Computed values

According to CCSD(T)//ωB97X-D3(BJ), the gas-phase dissociative electron attachment e⁻ + CF3CN → CF2CN⁻ + F (parent molecule: trifluoroacetonitrile) (remark: not checked against measurements) has a 0 K thermochemical threshold energy of 3.08 eV.
According to ωB97M-V/C-PCM//B3LYP-D4, the aqueous cleavage of the Si-O bond of Si(OH)2-O in the ring Si(OH)2O(SiH2O)4 (a cluster model of SiO2) by water (associative mechanism, in pure water, 3 extra water molecules treated explicitly) (remark: this method missed its lab check) has a Gibbs free energy of activation ΔG‡ at 25 °C for the greatest climb from the reactants or any previously reached minimum of 90.3 kJ mol⁻¹ and a lg(k/s⁻¹) per bond from Eyring theory in pure H2O at 25 °C of -3.0.